Formula & Symmetry & Functional & Bulk modulus [GPa] \\
\hline
Ag3 Cs1 Rb2 Sb2 & R-3m & DFT-HSE06 & 17 \\